Simulation summary

| compound | space group | system | theory | remark | result |
|---|---|---|---|---|---|
| isolated In adatom on H-covered Ru(0001) (1 ML H, fcc sites) | - | - | RPBE | the same calculation in r2SCAN+rVV10 missed its lab check on metal adatoms | ΔE_ads from the free atom (negative = exothermic) -1.904 eV |
| amorphous In-Ga-Zn oxide (In:Ga:Zn = 1:1:2) | - | Zn atom (bonded to 5 O and 1 H; to 4 O without the defect; 1.91 Å from the defect) at interstitial H (charge -1; as H on metal; nearest metals Zn at 1.6 Å, Zn at 1.9 Å, Ga at 2.5 Å, Zn at 2.6 Å and Ga at 3.0 Å) | r2SCAN | not checked against measurements; a learned potential made the glass; usually not the lowest form at this charge; without the cell's charged background, about 0.2 eV higher per unit of positive charge; with the core hole its sign may differ | initial-state ΔBE(Zn 1s) vs. the Zn mean in the defect-free film -0.20 eV; initial-state Zn 1s core-level binding energy shift relative to the same atom in the defect-free structure -0.13 eV |
| H-Si(111) surface with each top Si atom singly terminated | - | etch step (*Si)2SiBr2 + HBr(g) → (*Si)SiBr3 + *SiH (HBr breaking the Si-Si back bond; once the site has reacted with 1 HBr), 1.15 nm² surface cell | RPBE//r2SCAN+rVV10 | r2SCAN+rVV10 missed its lab check on barriers; other bonds change too | activation energy from the adsorbed state 2.15 eV; barrier height relative to the separated reactants 2.19 eV; energy barrier for the reverse reaction 0.62 eV; overall reaction barrier, taken as the greatest climb from any state to one after it 2.19 eV |
| monoclinic HfO2 | P21/c | Sr on Hf's site next to a vacancy of O, on the O site with 3 Hf neighbours at a mean 2.08 Å, net spin 0 μB at charge +2 and 1 μB at charge +1, in a metastable form at charge +2 | DD-r2SCAN | may be a broken-symmetry spin state; one charge is never the lowest (negative U); such values missed their lab check | Franck–Condon shift dFC in charge state +1, from the geometry of charge state +2 1.52 eV |
| the gas-phase ligand exchange Sc(acac)3 + BH3 → ScH(acac)2 + BH2OC(CH3)(CHC(CH3)(O)) | - | acac: acetylacetonate | PBE0-D3(BJ)//ωB97X-D3(BJ) | not checked against measurements | enthalpy of reaction at 298 K 63.7 kJ/mol |
| AlN(10-10), otherwise clean | - | reaction In(CH3)2* → InCH3* + CH3* (decomposition of an adsorbed fragment; the group's CH3 moves to a surface Al atom that is three or more bonds from its site, and its In atom bonds to a surface N atom that is two bonds from its site) at two bonded surface atoms (Al-H and N-In(CH3)2), 1.23 nm² supercell | HSE06-D3(BJ)//r2SCAN+rVV10 | its k-points omit Γ, so the gap may be too wide | calculated E_LUMO − E_HOMO of the thin slab before the step (surface states counted) 4.10 eV; highest occupied level of the slab relative to the vacuum level before the reaction -6.29 eV; lowest unoccupied energy level of the starting slab with respect to vacuum -2.19 eV; calculated thin-slab Eg including surface states in the adsorbed-product state 3.33 eV |
| Al3 Ga1 P4 | P-43m, cubic | tungsten dopant on an aluminum site, ordered alloy | r2SCAN with HSE06 band edges | spin-orbit coupling matters here, and is left out; less sure for a partly filled d or f shell | (0/1+) donor level above the valence band 1.45 eV; (0/1+) donor level below the conduction band 0.85 eV; (1−/0) acceptor level above the valence band 2.14 eV; (1−/0) acceptor level below the conduction band 0.17 eV |
| Cl-covered GaN(0001), θ = 0.75 per top Ga atom | - | recoil ejection of N from the surface, N sitting 2.76 Å below the top atom, 4-fold coordinated to substrate Ga, kicked straight out along the normal, lateral cell area 1.05 nm², 0 K | RPBE on r2SCAN geometries | not checked against measurements | unrelaxed removal energy of neutral N (all atoms fixed) 7.92 eV |
| aqueous [Cr(CH3N5)(OH)2(H2O)3]⁺ ion | - | octahedral, quartet, ligand bound by 1 ring N, protonated at ring N; ligand, in any protonation state: 5-aminotetrazolate | ωB97M-V/SMD//B3LYP-D4 with no outer waters | - | Cr–N(ring) Wiberg bond index 0.38; lowest Cr–OH Wiberg bond index 0.60; max. WBI(Cr–OH) 0.64; smallest Cr–O(water) Wiberg bond index (WBI) 0.23; maximum Cr–OH₂ Wiberg bond index 0.27 |
| gaseous As(NEt2)2(OH) | - | name: bis(diethylamino)(hydroxy)arsine | ωB97M-V//ωB97X-D3(BJ) | not checked against measurements; the ion is at best metastable | electron affinity (adiabatic) -0.60 eV; vertical electron detachment energy of the anion 1.47 eV |
| 2H-MoTe2 (P63/mmc) with Ta on 2% of the Mo sites (2.6×10²⁰ cm⁻³) | - | bulk layered crystal, periodic array of neutral dopants, at the undoped r2SCAN+rVV10 lattice, no spin-orbit coupling | LAK on r2SCAN+rVV10 geometries | not checked against measurements | change in VBM energy due to doping, with the host atom cores as reference 0.031 eV; band-unfolding weight of the VBM state 94 %; percentage contribution of tantalum to the valence band maximum (VBM) 2.0 %; conduction-band shift ΔEc relative to the undoped crystal, aligned at the host cores 0.013 eV; conduction-band-edge spectral weight after doping 99 %; fraction of the conduction band edge state on tantalum 0.4 % |
| amorphous InGaZnO4 cooled from the melt at 3 K/ps | - | O atom (bonded to 1 In, 1 Ga and 2 Zn at 1.87 to 2.24 Å), non-defective cell, melt-quench realization 6 | HSE06 on r2SCAN geometries | such values missed their lab check; a learned potential made the glass | C_Q(¹⁷O) -2.89 MHz |
| elementary step CH3CCCCH2* → CH3CC* + CH2C* over the Al/Rh termination of RhAl(110) after deposition of 15.8 Al atoms per nm² | - | surface cell area 1.01 nm² | rev-vdW-DF2 | this method missed its lab check on clean surfaces' barriers; the surface itself rearranges; the clean surface was searched harder than the layer; only an estimate, as no saddle converged | transition-state destabilization relative to the clean surface, both energies referenced to the gas (positive = less stable) 0.01 eV |
| bare Ir(111) | - | reaction Et* → CH2=CH2* + H* (ligand's decomposition on a metal; following C2H6 → Et* + H), 1.02 nm² cell | r2SCAN+rVV10 | not checked against measurements | ΔrE -0.05 eV; E_rxn to the product, at the best site located -0.26 eV |
| As1 Ga1 | F-43m, cubic | germanium on the arsenic site at the undissociated screw dislocation, Burgers vector 1/2⟨110⟩, line along ⟨110⟩, core structure: glide set, reconstructed with a double period, one defect per 16.0 Å of line | HSE06 on r2SCAN geometries | not checked against measurements | stable q (core site, EF − EV = Eg/2) -1 e; thermodynamically stable defect charge state in bulk, midgap Fermi level -1 e; +1/-1 charge-state transition energy at the dislocation core, referenced to the bulk valence band edge 0.45 eV |
| TS for inward diffusion of N at Si-terminated PtSi(011) | - | b < a < c, 1.3 × 10¹⁴ cm⁻² N, between the most stable sites down to 2.37 Å and from 2.37 to 4.73 Å below the surface | rev-vdW-DF2 | - | lower of the two N vibrational frequencies perpendicular to the path (host atoms fixed) 415 cm^-1; higher frequency of the two N modes orthogonal to the reaction coordinate in a rigid host 896 cm^-1 |
| antiferrodistortive SrTiO3 | - | technetium dopant on a titanium site, μ_tot(q = +3) = 0 μB, μ_tot(q = +2) = 1 μB | DD-r2SCAN | depends on the cell's size; may include a distortion of the host itself | mass-weighted structural difference ΔQ = (Σ mi ΔR_i²)^½ between charge states +3 and +2 1.80 amu^½ Å; peak atomic displacement for the +3/+2 charge-state pair 0.10 Å |
| H2 adsorbed on Si-terminated CoSi2(111) precovered with 9.9 Cl per nm² | - | 1.12 nm² cell | rev-vdW-DF2 | this method missed its lab check on clean surfaces; the surface itself rearranges; the layer rearranges into a lower form than its reference; may include a further rebuilding of the surface | adsorption energy ΔE_ads (exothermic negative) -0.05 eV; adsorption energy penalty vs. the clean surface (positive = weaker binding) 0.00 eV |
| the aqueous cleavage of the Si-Ge bond of Si(OH)3-Ge(GeH3)3 (a cluster model of SiGe) by OH⁻ | - | 3 further explicit waters, etchant at 1 mol/L, associative path | ωB97M-V/SMD//B3LYP-D4 | this method missed its lab check; in ωB97M-V/SMD it lies below a neighboring minimum, so is no barrier from that side | ΔG‡(TS2) with respect to the separated reactants for Si–Ge bond scission at 25 °C -9.3 kJ/mol |
| 4H-SiC(0001) (top Si atoms each bonded to one H) after replacing 3.1 H/nm² with Br | - | removal of one surface atom as SiBr(g), 0.98 nm² surface cell | rev-vdW-DF2//r2SCAN+rVV10 | not checked against measurements; an upper bound; on the hexagonally stacked one of this polytype's two terraces | removal energy at the easiest site found, with any ligands taken from the surface 9.17 eV |
| amorphous InGaO_x (In/Ga = 1/2) | - | O atom (bonded to 1 In and 2 Ga at 1.81 to 2.20 Å) (the higher in coupling of 2 such), non-defective cell, melt-quench realization 6 | HSE06 on r2SCAN geometries | such values missed their lab check; a learned potential made the glass | C_Q(¹⁷O) 6.72 MHz |
| W2N | I41/amd | free-standing 1.13 nm thick (101) film, 18 atomic layers, both faces W-terminated and cut 0.94 Å above the next N/W layer | RPBE on rescaled r2SCAN geometries | not checked against measurements | excess energy with respect to bulk at 0 K 0.375 eV/atom; excess energy per unit nominal surface area at 0 K 2.76 J/m2 |
| a free-standing (001) film of 6 cation layers cut from polar orthorhombic (Pca21) Hf0.5Zr0.5O2 | - | polar axis c, Hf and Zr in alternate planes, 1×2 cell, with 2 × (OH⁻ added on the positive face and H⁺ added on the negative face), doped with 2 Sm for Hf and 1 O vacancy per 53 Å² cell, dopants in the outermost cation layer at the polarization's positive face | PBEsol on r2SCAN+rVV10 geometries | not checked against measurements; includes a lasting rearrangement of the host; sensitive to the arrangement of H | doping-induced shift of the vacuum level at the positive polar face relative to that at the negative polar face -0.28 eV |
| the product complex of the gas-phase abstraction IrCl3 + SiCl3 → IrCl2 + SiCl4 | - | quartet | ωB97X-D3(BJ) | - | interatomic distance R(Ir-Cl) for the bond cleaved during the reaction 3.44 Å; Ir-Cl Mayer bond order (bond broken by the reaction) 0.06; Si-Cl bond distance (bond that forms during the reaction) 2.02 Å; MBO of the Si–Cl bond that forms in the reaction 1.20 |
| SH- and H-passivated Ge(100)-2×1 (one of each per dimer, SH lining one side of the row and H the other) | - | F atom (in F5W; bonded to W; F-W 1.88 Å; one of 4 alike) of the adsorbed product of the step S-H* + WF6 → S-WF5* + HF, areal coverage of 0.78 per square nanometer | HSE06 ΔSCF on r2SCAN+rVV10 geometries | its lab check passed, but had no case like this; the product may have lower forms; less sure, as electrons probably drifted into a level that the hole pulls down | F 1s binding energy (referenced to the vacuum level of the adsorbate-free surface, calibrated to one measured line) 690.12 eV |
| Au diffusion along the coincidence interface of Cu(111) with N-terminated WC-type TaN(0001) | - | 4:3 supercell match, relative rotation 30°, with the strain (-0.6% and -0.6%) applied to TaN | r2SCAN | this method missed its lab check; an idealized interface | E(substitutional Au) − E(most stable Au state there) 0.00 eV; energy of substitutional Au paired with an Cu-site vacancy, relative to the lowest-energy Au state there 0.25 eV |
| C interstitial at the CoSi2(111)/3C-SiC(111) coincidence interface with both sides Si-terminated | - | most favourable interstitial site, a single solute atom per 1.10 nm², 9:13 in-plane cell ratio, misoriented by 13.9°, SiC strained 1.5%/1.5% | r2SCAN | not checked against measurements; an idealized interface, with no sites tried inside the SiC; it's nearly two separate defects in one place | segregation energy from its most stable form, which pushes one Co off its site into an interstice, in bulk CoSi2 (negative if bound) -2.00 eV |
| homogeneous gas reaction in which InHF2 and AlH3 swap ligands to yield InH2F and AlH2F | - | - | ωB97M-V//ωB97X-D3(BJ) | not checked against measurements | enthalpy of reaction at 298 K -134.3 kJ/mol; reaction Gibbs energy ΔrG at 100 °C and 1 bar -137.1 kJ/mol; reaction Gibbs energy ΔrG at 200 °C and 1 bar -137.8 kJ/mol; reaction Gibbs energy ΔrG at 300 °C and 1 bar -138.5 kJ/mol; reaction Gibbs energy ΔrG at 400 °C and 1 bar -139.2 kJ/mol |
| substitutional Zn on an Hf site near the amorphous HfO2/amorphous In3GaZn2O8 interface | - | site in the amorphous HfO2 film, 5.4 Å off interface 1, CN = 6 (O) | TASK | one site in one model; shallow levels aren't counted | q(EF = E_VBM), a-In3GaZn2O8 0.00 e; stable charge q with the Fermi energy at the amorphous In3GaZn2O8 conduction-band edge -2 e |
| CH3CH2O adsorbed on Mo(110) with a precoverage of 1.7 C6H6 nm⁻² | - | surface cell area 1.75 nm² | rev-vdW-DF2 | - | smallest bond length between O of the adsorbate and Mo of the surface 2.14 Å; r(C–H) within the adsorbate 1.10 Å; d_C–C of the adsorbed species 1.51 Å; r(C–O) within the adsorbate 1.45 Å |
| NH3-assisted aqueous hydrolysis of the Si-O bond of Si(OH)3-OGe(OH)3 (a cluster model of SiGe's oxide) | - | associative pathway, 3 additional explicit waters, etchant concentration 1 mol/L | ωB97M-V/SMD//B3LYP-D4 | this method missed its lab check | ΔE_elec of the reactant complex vs. separated reactants -75.6 kJ/mol; E_elec rel. to isolated reactants (TS1, Si-O formation/H transfer) -28.3 kJ/mol; electronic energy of the intermediate (IM, adduct) relative to the separated-reactant asymptote -59.4 kJ/mol; ΔE(TS2, Si–O cleavage) relative to separated reactants -31.7 kJ/mol; product complex (PC) electronic energy relative to infinitely separated reactants -62.9 kJ/mol |
| reaction Al(CH3)2ClI* → Al(CH3)2I* + Cl* on Al-terminated D023-ZrAl3(110) | - | - | harmonic transition-state theory on r2SCAN+rVV10//rev-vdW-DF2 | the same calculation in rev-vdW-DF2 missed its lab check on barriers | base-10 logarithm of the forward reaction rate constant in s⁻¹ at 200 °C 6.3; base-10 logarithm of the forward reaction rate constant in s⁻¹ at 300 °C 7.4; base-10 logarithm of the forward reaction rate constant in s⁻¹ at 400 °C 8.2; lg(k_rev/s⁻¹) at 300 °C, site-normalised, unit coverages 4.7 |